DFT results

| formula | system | theory | remark | result |
|---|---|---|---|---|
| freestanding (001)-oriented tetragonal Hf0.5Zr0.5O2 (P42/nmc) thin film with a thickness of 6 cation layers | indexed on a 3.6 × 3.6 × 5.2 Å cell, Hf and Zr in alternate planes, bare | PBEsol on r2SCAN+rVV10 geometries | not checked against measurements; it may have no barrier to the lower form; only metastable | E_surf (mean of both faces) 1.4 J/m^2; ΔE vs. bulk monoclinic (P21/c) 478.6 meV per cation; magnitude of the vacuum-level offset between the two faces 0.00 eV |
| free-standing La2O3 (11-20) thin film of 8 cation layers (hexagonal, P-3m1) | indexed on a 3.9 × 3.9 × 6.1 Å cell, with 2 HF taken up on each face per 41 Å² cell | r2SCAN on r2SCAN+rVV10 geometries | not checked against measurements | E_surf (mean of both faces, relative to the crystal and free HF at 0 K) -0.8 J/m^2; energy with respect to hexagonal bulk (P-3m1) and isolated HF molecules at 0 K -271.5 meV per cation; mean HF uptake energy per molecule, relative to the adsorbate-free film (negative if downhill) -2.539 eV |
| moly disilicide | crystal surface cut parallel to the (3 3 -2) plane, C11b structure, unreconstructed, vicinal to (110), second lowest-energy edge termination in PBEsol at midway chemical potentials, whose least coordinated atom is Si with 5 neighbours, stoichiometric | r2SCAN+rVV10 on rescaled PBEsol geometries | not checked against measurements | E_surf 2.7 J/m^2 |
| free-standing fluorite (Fm-3m) CeO2(111) slab with 5 cation layers | with 3 × (O replaced by 2 F) on each face per 51 Å² cell | r2SCAN on r2SCAN+rVV10 geometries | not checked against measurements | E_surf (mean of both faces, relative to the crystal and free HF and H2O at 0 K) -0.5 J/m^2; energy relative to the bulk cubic (fluorite, Fm-3m) phase and free HF and H2O at 0 K -168.1 meV per cation; E(products) − E(reactants) per O replaced by 2 F when the clean slab reacts with HF and liberates H2O -1.455 eV; magnitude of the vacuum-level offset between the two faces 0.00 eV |